vdW-DF2 predicts that PhSH adsorbed on TiN(111), with a full layer of NH in the places of the next N (coverage 1.08 per nm², intact) (remark: not checked against measurements; an idealized termination) has an electronic adsorption energy ΔE_ads, exothermic negative of -0.53 eV.